Calculated properties

compound & space group & system & method & remark & result \\
\hline
amorphous Ga-Zn-O with Ga:Zn = 1:1 & - & O atom (bonded to 1 Ga and 2 Zn; 3.88 Å from the defect) at interstitial H (charge -1; as a hydroxyl; nearest metals Zn at 2.2 Å, Zn at 2.5 Å, Ga at 2.7 Å, Ga at 2.8 Å and Ga at 3.0 Å) & r²SCAN & not checked against measurements; a learned potential made the glass; metals trap two of the electrons; without the cell's charged background, about 0.2 eV higher per unit of positive charge; with the core hole its sign may differ & initial-state chemical shift of the O 1s binding energy from its mean in the defect-free film -0.08 eV; initial-state O 1s core-level binding energy shift relative to the same atom in the defect-free structure 0.07 eV \\
out-diffusion of fluorine at the (111) face of palladium & - & the most weakly bound atom of an adsorbed layer of 5.0 F atoms/nm² (3 per cell), with the others left on the surface, from its most stable site 2.15 to 4.3 Å deep to that on the surface & RPBE + harmonic transition-state theory on rescaled rev-vdW-DF2 geometries and vibrations & not checked against measurements; a host atom moved far off its site; the saddle leads to a state with a displaced host atom & log₁₀ rate constant (s⁻¹) at 200 °C 7.5; log₁₀ rate constant (s⁻¹) at 300 °C 8.5; log₁₀ rate constant (s⁻¹) at 400 °C 9.2 \\
pristine (-111) facet of m-ZrO2 & - & O atom (bonded to C, and to Zr of the surface; O-C 1.16 Å, O-surface Zr 2.49 Å; one of 2 alike) of intact adsorbed dicobalt hexacarbonyl tert-butylacetylene, θ = 0.75 nm⁻² & r2SCAN ΔSCF on r2SCAN+rVV10 geometries & its lab check passed, but had no case like this; at best metastable, as a reacted form is lower & initial-state contribution to the O 1s core-level shift relative to the substrate peak 2.43 eV \\
B-tantala & - & N in an interstitial position (N(i)) & r²SCAN & this charge state isn't settled & N–O nearest-neighbour bond length for charge +5 1.25 angstrom \\
amorphous In-Ga oxide (In:Ga = 1:2) & - & O atom (of a hydroxyl; neighbours Ga at 2.10 Å (which has 5 O), In at 2.18 Å (5 O), In at 2.32 Å (6 O); H at 0.976 Å; 0.98 Å from the defect) at interstitial H (charge -1; as a hydroxyl; nearest metals Ga at 2.5 Å, Ga at 2.6 Å, In at 2.6 Å, Ga at 2.8 Å and In at 2.8 Å) & LAK on r2SCAN geometries & such values missed their lab check; a learned potential made the glass; metals trap two of the electrons, and in HSE06 such forms are almost never as stable as charge +1; includes a lasting rearrangement of the glass & ¹⁷O NMR quadrupolar coupling parameter C_Q -6.00 MHz; EFG asymmetry parameter η 0.29 \\
bilayer of BiTeI (Te-Bi-I from the bottom) on BiTeI (I-Bi-Te from the bottom) in AcB BaC stacking & - & site letters run upward through the stack, cations lowercase and anions uppercase & r2SCAN+rVV10 & not checked against measurements & ΔE relative to AcB CbA stacking 94.94 meV per unit cell; vertical distance between the nearest atomic planes of adjacent layers 4.085 angstrom \\
SiO2 on the Si3N4 substrate & - & O vacancy (charge 0; 0.4 Å into the amorphous SiO2 from the interface; nearest its centre are Si at 1.4 Å, Si at 1.4 Å and O at 2.3 Å) in a stack & PBEsol on HSE06 geometries & atoms' shifts narrowly missed their lab check; one small model of the interface & defect-induced Si 2p XPS binding energy shift in the initial-state approximation, averaged over 2 atoms located 3.7 Å from the center of the defect -0.02 eV; initial-state Si 2p XPS shift produced by the defect at a single atomic site 3.8 Å from its center 0.02 eV; initial-state O 1s XPS shift produced by the defect at a single atomic site 3.8 Å from its center 0.03 eV \\
aqueous [WO2(C2H4O2)(OH)(H2O)]⁻ & - & octahedral, singlet, ligand bound by 2 alcohol O; ligand, in any protonation state: ethylene glycol & ωB97M-V/SMD//B3LYP-D4 with 12 explicit outer waters & - & total charge on the outer waters from IAO population analysis -0.28 e \\
rutile SnO2 & P42/mnm & N on O's site, net spin 2 μB at charge +1 and 1 μB at charge 0 & DD-r2SCAN + one-dimensional multiphonon theory with HSE06 coupling & one charge is never the lowest (negative U); other routes probably dominate; such values missed their lab check badly, and real capture can be far faster & direct NMP electron capture cross section, 300 K, charge state +1 2.8e-19 cm²; σp (direct multiphonon, 300 K, q = 0) 1.9e-17 cm² \\
NbSi2 & P6222 & interstitial Na & RPBE on r2SCAN geometries & not checked against measurements; it pushes an atom of Si off its site & heat of solution of Na from bulk sodium 6.10 eV \\
α-cristobalite SiO2(101) slab with single (Q3) silanols at a coverage of 4.9 nm⁻² & - & O atom (in C12H21O5Ti; bonded to 2 O) of the adsorbed product of the step O-Ti(C5Me5)(OMe)2* + O3 → O-Ti(OMe)2(C5Me5O3)* (earlier: Ti(C5Me5)(OMe)3 binds at O-H and loses OMe as MeOH), θ = 0.61 nm⁻² & r2SCAN ΔSCF on r2SCAN+rVV10 geometries & its lab check passed, but had no case like this; the product may have lower forms; less sure, as electrons probably drifted into a level that the hole pulls down & EB(O 1s) (adsorbate-free surface E_vac = 0, calibrated to one experimental line) 540.15 eV; binding energy offset of the oxygen 1s photoemission peak from the substrate's own peak 2.18 eV; ΔBE_final(O 1s) vs. substrate peak -0.70 eV \\
Ni(EtCp) adsorbed on Al-terminated Ni2Al3(10-11) & - & - & r2SCAN+rVV10//rev-vdW-DF2 & the same calculation in rev-vdW-DF2 missed its lab check & formation energy E_f with respect to solid nickel and gaseous CH4 and H2 5.25 eV \\
α-aluminum oxide & R-3c & vanadium-on-Al substitution, charge -1, spin 3/2, about C3 symmetry, nucleus: Al with 6 O at 1.84 to 2.01 Å, 2.78 Å from the atom with the most spin, mean of 3 alike & DD-PBE0 on HSE06 geometries & the isotropic part lacks core polarization & isotropic ²⁷Al HFCC 1.01 MHz; ²⁷Al dipolar hyperfine coupling b (A∥ = a_iso + 2b) 0.83 MHz \\
wurtzite aluminum nitride & P6_3mc & O in an interstitial position (O(i)), total magnetization (μB): 1 for q = -1, 0 for q = -2, metastable minimum for q = -2 & HSE & one charge is never the lowest (negative U) & offset ΔQ of the potential energy curve minima for charge states -1 and -2 3.28 amu^½ Å; maximum atomic displacement between charge states -1 and -2 0.62 angstrom \\
gas-phase reaction NbCl2F3 + HCl → NbCl3F2 + HF & - & - & CCSD(T)//ωB97X-D3(BJ) & the same calculation in ωB97M-V missed its lab check on activation energies; its basis overbinds saddles with such heavy atoms, so the barrier is probably too low & activation enthalpy ΔH‡ at 298 K for the singlet pathway from isolated reactants 22.8 kJ/mol \\
(0001) surface of β-Si3N4 with 6.0 F/nm² and 6.0 NH/nm² & - & C atom (in C4H10Al; bonded to 2 H, C and Al; one of 2 alike) of reacted AlEt3 (split into C4H10AlF (with F from the slab, on F) and C2H5 (on Si)), θ = 0.67 nm⁻² & r2SCAN ΔSCF on r2SCAN+rVV10 geometries & its lab check passed, but had no case like this; other products may be lower & EB(C 1s) (adsorbate-free surface E_vac = 0, calibrated to one experimental line) 288.57 eV \\
bare Ir(111) & - & reaction Hf(NMe2)4 → Hf(NMe2)3* + NMe2* (dissociative adsorption), 1.02 nm² cell & RPBE//r2SCAN+rVV10 & r2SCAN+rVV10 missed its lab check on barriers; a higher saddle may lie on the way; crowded by its periodic images; the saddle covers only a later part of the step; the saddle covers only part of the step & ΔE‡_rev 0.24 eV \\
Ti2AlC & P63/mmc & Sb migration by the vacancy mechanism, on Al's site, paired with a vacancy of Al & optB86b-vdW on r2SCAN geometries & not checked against measurements; activation energies built on it missed their lab check & migration barrier within the (001) plane 0.84 eV; E_saddle,max (solute hops) − E_min (solute–vacancy pair) 0.77 eV \\
(0001)-oriented wurtzite Al0.67Sc0.33N between shorted (110)-oriented molybdenum electrodes & - & 8 cation planes thick, ordered alloy with zigzag chains of the rarer cation, at +2% biaxial strain, bcc Mo strained to fit the film, abrupt single-domain model & HSE06 band edges on the r2SCAN+rVV10 line-up & this method missed its lab check; the electrode is strained by up to 5.7% & electron barrier Φe at the interface with negative bound polarization charge 1.10 eV; Schottky barrier for electrons ΦBn (P toward the contact) 1.35 eV; p-type SBH (polarization away from the interface) 2.60 eV; hole Schottky barrier height with polarization pointing toward the interface 2.36 eV \\
initially bare Si(111), with adatoms and rest atoms (2×2), after adsorbing 1.3 F per nm² & - & removal of one surface atom as SiF(g), 1.53 nm² cell & rev-vdW-DF2//r2SCAN+rVV10 & not checked against measurements; an upper bound & ΔE_rem (minimum over sites found, any ligands supplied by the surface) 4.38 eV \\
amorphous SiOCN with 11% H (modelled as Si40O40N18C10H14) & - & reaction Si-C + HCl → Si-Cl + H-C of one molecule with one Si-C bond, at one 1.88 Å bond picked as typical, with the attacked Si bonded to 2 O, 1 N and 1 C, and the leaving C to 4 Si at angles of 105°, 111° and 122° to the bond & r2SCAN+rVV10 & this method missed its lab check on reaction energies; the glass is a bond-switching model & energy change on reaction, starting from the free gas and the gas-free glass (negative when favoured) 0.50 eV \\
Si2H6 adsorbed on Mo(110) precovered with 3.6 Br per nm² & - & 1.12 nm² cell & optB88-vdW//rev-vdW-DF2 & the same calculation in rev-vdW-DF2 missed its lab check on clean surfaces; an adsorbate has partly split; it may split as it lands & E_ads (negative if bound) -3.48 eV \\
antipolar o-HfO2 (Pbca) with 3.12% anion-site N doping compensated by V_O on 1.56% of O sites & - & epitaxially constrained to the polar phase's -2% biaxially strained (001) plane, in its own most stable orientation, Hf32O61N2 cell & DFT-LDA & not checked against measurements & energy relative to the polar orthorhombic Pca2_1 film -48.3 meV per formula unit \\
bare RuAl(110) slab & - & recoil ejection of Ru from the surface, kick along the outward normal to the Ru atom, which has 4 Ru-Ru and 6 Ru-Al bonds to the surface and is outermost, 1.00 nm² cell at 0 K, one trajectory after a recoil of 7.863 eV & r2SCAN molecular dynamics & - & potential energy gain after 153.13 fs 7.08 eV; potential energy gain after 203.77 fs 7.10 eV \\